Calculated properties

- GdSI [Pmmn]: r2SCAN+rVV10 sliding energy barrier 4.31 meV Å⁻²